Calculated properties

Formula, System, Method, Remark, Log10 of the rate constant of crossing the barrier in s⁻¹ (100 °C), Log10 of the rate constant of crossing the barrier in s⁻¹ (200 °C), Log10 of the rate constant of crossing the barrier in s⁻¹ (300 °C), Log10 of the rate constant of crossing the barrier in s⁻¹ (400 °C)
(101) surface of α-cristobalite SiO2 with 4.9 Q³ silanols per nm², "reaction O-H* + O-SiH3* → (O)2SiH2* + H2 (later ligand exchange; following O-H* + SiH3(NiPr2) → O-SiH3* + HNiPr2; the grafted Si is bonded to one O of the surface), 1.63 nm² cell", transition-state theory on HSE06-D3(BJ)//r2SCAN+rVV10 with a CCSD(T) cluster correction, r2SCAN+rVV10 missed its lab check on barriers, -13.0, -7.9, -4.6, -2.2